Pd6SnTe2 (#189), I incorporated on the Te sublattice, 1 out of 6 | r²SCAN-L | density of states within about 0.4 eV of the Fermi level 0.423 states/eV per atom
CsPbI3 (Cmcm) | DFT-HSE06 | calculated band gap 3.12 eV
FrMnF3 (Pm-3m) | MGGAC | largest spin moment on one atom 4.645 μB
MgSc3In2 (P4/mmm), (110) surface, 5.0 Å film | DFT-HSE06 | calculated band gap 0.00 eV
ScAgTl2F6 (#87), Hg incorporated on the Tl sublattice, 1 out of 6 | vdW-DF-C09 (remark: doubtful) | net spin moment of the cell 0.383 μB | largest spin moment on one atom 0.216 μB
(110) PuRu surface (#221), slab thickness = 11.7 Å | PBEsol+SOC (remark: doubtful) | work function 3.33 eV
Sr4Sb2O (#107) | DFT-r2SCAN | formation energy -1.83 eV/atom
hexagonal LaH3O3 (P63/m), neutral Li interstitial, 28-atom cell | DFT-PBEsol (remark: doubtful: the cell isn't fully relaxed) | net spin moment of the cell 1 μB | largest spin moment on one atom 0.029 μB
Cu4MnTe4 (#121) | PBEsol+DMFT | largest lasting moment of a d shell in the paramagnet 3.811 μB | largest instantaneous moment of a d shell 3.920 μB
Sc2S2BrI (Pmm2) | rVV10 (remark: doubtful) | mean electron effective mass 1.87 m_e
(100) LaSc2Al2 surface (#127), slab thickness = 4.3 Å | r²SCAN+D3(BJ)-ATM+SOC | work function 3.82 eV
Cs2As3 (#69), Pb incorporated on the As sublattice (site 2 of 2), 1 out of 18 | r²SCAN+rVV10 | calculated gap between filled and empty levels 0.180 eV